Task: estimate the a collision-limit estimate on CCSD(T)//PBE0-D3(BJ) result for the gas-phase reaction TiMe2 → TiMe + Me (remark: not checked against measurements; a large T1 diagnostic).
Answer: maximum possible log10 k∞ at 200 °C, k∞ in s⁻¹ -13.3, maximum possible log10 k∞ at 300 °C, k∞ in s⁻¹ -8.1 and maximum possible log10 k∞ at 400 °C, k∞ in s⁻¹ -4.5